Al4Sb3As (P-43m), Si on Al's site, an ordered alloy by r2SCAN+rVV10 -> Q_Bader(Si), q = +1 0.42 e
Si at the Ru site in a Ru(0001)-electrode stack of amorphous Al2O3, outermost electrode layer at interface 1, site coordinated by 1 O + 9 Ru, 10.5×10¹³ cm⁻² by DFT (PBEsol) (remark: one site in one model) -> net atomic charge of Si from Bader analysis 1.09 e